Computed values

Crystal	Case	Theory	Remark	Result
Sb in place of Si at the Σ3 (112)[1$\bar{1}$0] symmetric tilt boundary of CaF2-structure CoSi$_2$	area per solute atom of 1.04 nm²	RPBE	not checked against measurements; the fracture surfaces are metastable	change in Griffith work of interfacial separation per solute atom (Rice-Wang, negative if embrittling), solute kept at the site where cleavage finds it -1.51 eV
Σ3 (112)[1$\bar{1}$0] symmetric tilt CSL boundary in CsCl-type RhAl with Rh substituted by Cu	area per solute atom of 0.87 nm²	GGA-PBEsol	not checked against measurements	change in ideal work of separation per segregant atom, Rice-Wang thermodynamic model, segregant at its most favourable site on either fracture surface (negative if embrittling) -0.57 eV
ruthenium at the coincidence-lattice interface between Cu(111) and the N-terminated (000$\bar{1}$) face of wurtzite-structure AlN	Γ = 1/0.72 atoms/nm², 13:9 interface supercell, twisted by 13.9°, AlN lattice strained -2.2% and -2.2%	GGA-PBEsol	the same calculation in r2SCAN missed its lab check; an idealized interface, with no sites tried inside the AlN; the fracture surfaces are metastable; a lower, rearranged form isn't counted; the conductor would break within itself first	Rice-Wang change in work of separation per solute atom, solute on the Cu fracture surface (negative if embrittling) 0.26 eV
tin substituting for aluminum at the Σ5 (310)[001] symmetric tilt grain boundary in θ-CuAl$_2$	area per solute atom of 0.91 nm²	GGA-PBEsol	not checked against measurements	change in Griffith work of interfacial separation per solute atom (Rice-Wang, negative if embrittling), solute kept at the site where cleavage finds it -0.43 eV